Task: estimate the SevenNet-0 (machine-learned potential) result for a 2D slab of MoSeTe (biaxial strain ε∥ = +1%).
Answer: lowest Γ-point phonon frequency excluding acoustic modes (imaginary reported as negative) 92.09 cm-1

Task: estimate the LDA result for corundum-type diindium trioxide in R-3c (under biaxial strain of +1% in the (0001) plane).
Answer: calculated minimum direct band gap 1.050 eV
When unstrained In2O3 (Ia-3) is measured, the band gap is 2.61 eV.